First-principles data

Formula  System  Theory  Remark  Result
clean W(110)  bis(tert-butylimido)bis(dimethylamido)molybdenum adsorbed on a full inhibitor layer of aniline (bound by aniline → C6H6N* + ½ H2; 2.7 per nm²), less one molecule per cell,, 1.48 nm² cell  transition-state theory on rev-vdW-DF2//r2SCAN+rVV10  not checked against measurements; with estimated vibrations  E_a(molecular desorption, 250 °C) in the Arrhenius rate law 0.92 eV; log10[k_des,mol (s⁻¹)] at 150 °C 8.7; log10[k_des,mol (s⁻¹)] at 250 °C 10.8; log10[k_des,mol (s⁻¹)] at 350 °C 12.2
TiN (100), bare  reaction [C6H3N3]H* + RuO4 → [C6H3N3]ORuO2(OH)* at a full inhibitor layer of benzotriazole (bound by benzotriazole → C6H4N3* + ½ H2; 5.0 per nm²), less one molecule per cell,, 1.78 nm² cell, gas at 10 Pa  transition-state theory on r2SCAN+rVV10  not checked against measurements; the adsorbed precursor is ionized, so this holds only at about one per cell; with estimated vibrations  log10 of the forward prefactor in s⁻¹ at 250 °C, with the adsorbed state as the initial state 10.8; log k (base 10, k in s⁻¹) for the surface reaction from the adsorbed state at 250 °C 1.6
a-SiO2 with a surface OH coverage of 4.1 per nm²  reaction O-H* + LaCp3 → O-La(C5H5)2* + CpH (LaCp3 = tris(cyclopentadienyl)lanthanum) at a full inhibitor layer of (dimethylamino)trimethylsilane (bound by SiMe3(NMe2) + H* → SiC3H9* + C2H7N; 2.8 per nm²), 1.45 nm² cell  optB88-vdW//r2SCAN+rVV10  not checked against measurements; one patch of a glass that a learned potential made; the slab has a lower form  ΔE_rxn (separated reactants → separated products) 0.38 eV
a-HfO2 with a surface OH coverage of 6.7 per nm²  reaction C3H3N2* + H* → imidazole at a full inhibitor layer of imidazole (bound by imidazole + OH* → C3H3N2* + H2O; 3.3 per nm²), 1.19 nm² cell  transition-state theory on r2SCAN+rVV10  this method missed its lab check on layers' densities and losses; one patch of a glass that a learned potential made; other bonds change too; the loss may only thin the layer  common logarithm of the net per-site reaction rate in s⁻¹ at 150 °C, competition from other reactions ignored -4.7; common logarithm of the net per-site reaction rate in s⁻¹ at 250 °C, competition from other reactions ignored -0.4; common logarithm of the net per-site reaction rate in s⁻¹ at 350 °C, competition from other reactions ignored 2.6; common logarithm of the net per-site reaction rate in s⁻¹ at 450 °C, competition from other reactions ignored 4.6
clean Ru(0001)  reaction Ru(EtCp)2 → C14H17Ru* + H* (by C-H scission; Ru(EtCp)2 = bis(ethylcyclopentadienyl)ruthenium) at a full inhibitor layer of benzenethiol (bound by PhSH → C6H5S* + ½ H2; 1.9 per nm²), less one molecule per cell,, 1.57 nm² cell, gas at 10 Pa  transition-state theory on rev-vdW-DF2//r2SCAN+rVV10  not checked against measurements; an unconfirmed saddle; assumes that the H is carried off; the inhibitors move aside, over an unknown barrier; with estimated vibrations  common logarithm of the net per-site reaction rate in s⁻¹ at 150 °C, competition from other reactions ignored 4.2; common logarithm of the net per-site reaction rate in s⁻¹ at 250 °C, competition from other reactions ignored 4.1; common logarithm of the net per-site reaction rate in s⁻¹ at 350 °C, competition from other reactions ignored 4.1
clean Cu(111)  reaction [C7H8N]* + HfCl4 → Cl* + [C7H8N]HfCl3 at a full inhibitor layer of p-toluidine (bound by toluidine → C7H8N* + ½ H2; 4.0 per nm²), less one molecule per cell,, 1.48 nm² cell  rev-vdW-DF2//r2SCAN+rVV10  not checked against measurements  ΔE_rxn (separated reactants → separated products) 0.20 eV